{"formula": "an O vacancy with added 2 Cl near the interface of amorphous SiO2 on amorphous InGaZnO4", "case": "1.3 Å into the amorphous InGaZnO4 from interface 1", "xc": "HSE06 hybrid DFT", "remark": "one site in one model; a metastable level; its depth differs with its charge; this method missed its lab check", "thermodynamic charge-state transition energy (+1/0) measured from the valence band top of amorphous InGaZnO₄ [eV]": 1.10}